When Al_B in a sheet of AgBSe2 (substituted fraction x = 1/8) is calculated with DFT (r2SCAN) (remark: doubtful), the conduction band minimum below the vacuum level is 3.91 eV. We ran DFT (LDA) on Cd_i^{×} in ordered CdS0.4Se0.6 [I-4m2, No. 119] (30-site supercell) and found that its theoretical gap between the highest occupied and lowest unoccupied levels is 0.000 eV. When Ag_Mg in alpha-PbO2-type MgF2 (substituted fraction x = 1/8) is calculated with DFT (r2SCAN), the theoretical widest gap in the density of states around E_F is 4.876 eV and the theoretical gap between the highest occupied and lowest unoccupied levels is 0.495 eV. In the lab, undoped MgF2 (P42/mnm) shows a band gap of 12.2 eV. We ran SOGGA on Ti_Te^{×} (next to 3 Hf) in a sheet of Hf2TiTe6 (27-site supercell) and found that its electronic DOS in a window of about ±0.4 eV centered on the Fermi energy is 0.662 states/eV per atom. We ran r2SCAN+rVV10 on the (11-20) surface of PbSnO3 [R-3] (8.2 Å film) and found that its conduction band minimum below the vacuum level is 3.50 eV. When lautite (CuAsS) [Pnma, No. 62] is calculated with hybrid DFT (HSE06) (remark: doubtful), the theoretical smallest valence-to-conduction band gap at the same k-point is 0.967 eV. When Cs_Ba in Ba2SrAu [P4/mmm, No. 123] (substituted fraction x = 1/16) is calculated with HISS, the electronic DOS in a window of about ±0.4 eV centered on the Fermi energy is 0.907 states/eV per atom. When a (100)-oriented surface of CoAu8 [I4/mmm, No. 139] (13.0 Å thin film) is calculated with DFT-PBEsol (remark: not the ground state; doubtful), the specific surface energy is 1.27 J/m².